Simulation summary

Within HSE06 multiphonon and radiative capture in SRH statistics, a 750 nm Ga21In15N36 layer (doping level 3.5E17/cm³) containing Hg impurities is found to have a log10 of the SRH lifetime of -5.96 s.
Within r2SCAN, Si: silicon with 1 B and 2 Zn added, and 1 Si removed, in charge state +1, structure 293b6c is found to have an energy from the start of -2.61 eV.
Within r2SCAN+U, scaled to measurement, LiCa3SbO6 (space group No. 167) is found to have an energy of Mn⁴⁺'s ²E line from r2SCAN+U of 1.77 eV.
Within PBE, BaSrGe2 (space group No. 59) is found to have a magnetic moment of 0.00 μB per atom.
ScCu2PbP2 (space group P-3m1) was studied in r2SCAN, where its density equals 6.88 g/cm³, its energy above competing phases equals 49 meV/atom, its cohesive energy equals 4.16 eV/atom and its states at Fermi level equals 0.28 per eV per atom.
BaPt (space group No. 221) was studied in PBE, where its calculated band gap equals 0.00 eV.
Within r2SCAN, CuPt7O16 (space group No. 2) is found to have a magnetic moment of 0.12 μB per atom.
Within RPBE, the (001) face of Pd5GeTe2 (space group No. 139) is found to have an adsorption energy of O by RPBE of 2.37 eV, an adsorption energy of OOH by RPBE of 4.39 eV and an adsorption energy of O less that of OOH by RPBE of -2.02 eV.